Computed values

At the MS-PBEl level, SrSnWO6 (P312) shows an energy of formation of -2.15 eV per atom. According to vdW-DF3-opt1, HfRh₂Cu (P4/mmm) has an energy of formation of -0.69 eV per atom. According to SCAN+rVV10, SnReS₄ (Cm) has an energy of formation of -0.26 eV per atom. At the PBEsol level, MoTiSiGe3 (C2) shows an energy of formation of -0.40 eV per atom. At the r2SCAN+SOC level, ordered CaIn₀.₅Ga₀.₅N (P4mm) shows an energy of formation of -0.77 eV per atom. At the HSE06 level, RhCd₂ (P4/mmm) shows an energy of formation of -0.25 eV per atom. According to r2SCAN, Ta₄CoCuAl₄ (Amm2) has an energy of formation of -0.26 eV per atom. At the PET-OMat-S (machine-learned potential) level, Mo₃IrPt₂ (P4/mmm) shows an energy of formation of -0.30 eV per atom. At the optB86b-vdW level, Ca₂InO₃F (P4/nmm) (remark: doubtful: it includes the strain energy of another functional's geometry) shows an energy of formation of -2.70 eV per atom. At the PBEsol level, BaCd₂F₆ (Immm) shows an energy of formation of -2.69 eV per atom. At the LDA level, ZnSc2InN (P4/mmm) shows an energy of formation of -0.96 eV per atom. At the HSE06 level, Sc₃In₂GaN₆ (Amm2) shows an energy of formation of -0.91 eV per atom. At the PBEsol level, Ag2ZnSnS2Te2 (Fmm2) shows an energy of formation of -0.23 eV per atom. At the PBEsol level, TaNbAl (I4mm) shows an energy of formation of -0.13 eV per atom. According to r2SCAN, CoNi₃Al₂ (P2/m) (remark: doubtful) has an energy of formation of -0.42 eV per atom. At the r2SCAN+rVV10 level, AuCuIn₄ (I422) (remark: doubtful: it includes the strain energy of another functional's geometry) shows an energy of formation of -0.11 eV per atom. According to PBEsol, Zr₂PdN (R3m) has an energy of formation of -1.18 eV per atom. At the BLYP level, Sc₄Zn₃Ga (R3̄m) (remark: doubtful: it includes the strain energy of another functional's geometry) shows an energy of formation of -0.43 eV per atom. According to optB86b-vdW, InBPSb (R3m) (remark: doubtful: it includes the strain energy of another functional's geometry) has an energy of formation of 0.25 eV per atom. At the LDA level, CsHgBiF₆ (P312) shows an energy of formation of -2.21 eV per atom. According to SevenNet-l3i5 (machine-learned potential), CoAgTe4 (P2/m) has an energy of formation of -0.12 eV per atom. According to LDA, NiCu₃ (Pmmm) (remark: doubtful: it includes the strain energy of another functional's geometry) has an energy of formation of 0.02 eV per atom. According to LDA, ScZrZn₂ (Amm2) has an energy of formation of -0.28 eV per atom. According to LDA, LaNi₄Si (Cmmm) has an energy of formation of -0.58 eV per atom. According to HSE06, TaAsO (P2₁/c) has an energy of formation of -1.31 eV per atom. According to MACE-MPA-0+D3(BJ) (machine-learned potential), ordered Ba₀.₅Sr₀.₅TeO₃ (R3̄) has an energy of formation of -2.07 eV per atom. According to PBEsol, InGaSSe2 (Cc) has an energy of formation of -0.53 eV per atom. According to r2SCAN+rVV10, W₂RhNi (Pmm2) has an energy of formation of -0.02 eV per atom. According to r2SCAN, Ca2ZrTiN4 (P4mm) has an energy of formation of -1.59 eV per atom. According to MS-PBEl, KYLuF7 (Amm2) has an energy of formation of -3.78 eV per atom. At the HSE06 level, KCaAs (P4/nmm) shows an energy of formation of -0.95 eV per atom. At the BEEF-vdW level, WPt₃ (P4/mmm) shows an energy of formation of -0.21 eV per atom.